Crystal & Theory & Remark & Rate per path of hopping in the easiest direction (25 °C) [s⁻¹] & Rate per path of hopping in the easiest direction (100 °C) [s⁻¹] & Rate per path of hopping in the easiest direction (250 °C) [s⁻¹] & Rate per path of hopping in the easiest direction (400 °C) [s⁻¹] \\
\hline
a single Ru adatom on Mo(211) & transition-state theory on PBEsol with r2SCAN+rVV10's prefactor & the same calculation in r2SCAN+rVV10 missed its lab check on barriers & 89 & 11000 & 2.8e+06 & 6.1e+07 \\
a single Cu adatom on one layer of pseudomorphic Co on Cu(111) & transition-state theory on RPBE with PBEsol's prefactor & not checked against measurements; the added element's arrangement is assumed; only a scale, as the barrier is under 3 kT & 2.9e+11 & 4.3e+11 & 6.7e+11 & 8.6e+11 \\
single W adatom on Ru(0001) with Ni in a quarter of its top layer & transition-state theory on PBEsol with r2SCAN+rVV10's prefactor & not checked against measurements; the added element's arrangement is assumed & 0.026 & 17 & 27000 & 1.6e+06 \\
a single Ir adatom on Rh(111) & transition-state theory on RPBE with PBEsol's prefactor & the same calculation in r2SCAN+rVV10 missed its lab check on barriers; functionals disagree on its spin & 7.5e+08 & 3.7e+09 & 2.3e+10 & 6.2e+10 \\
single Mo adatom on W(110) with Ir in a quarter of its top layer & transition-state theory on r2SCAN+rVV10 & not checked against measurements; the added element's arrangement is assumed & 9.4e-10 & 2e-05 & 1.7 & 950 \\
single Cu adatom on 1 ML pseudomorphic Ti/Ta(110) & transition-state theory on r2SCAN+rVV10 with PBEsol's prefactor & not checked against measurements; the added element's arrangement is assumed & 3.9e+07 & 3.3e+08 & 3.8e+09 & 1.5e+10 \\
a single Cu adatom on two layers of pseudomorphic Cu on Co(0001) & transition-state theory on RPBE & not checked against measurements; the added element's arrangement is assumed; only a scale, as the barrier is under 3 kT & 5.5e+11 & 6.9e+11 & 9e+11 & 1e+12 \\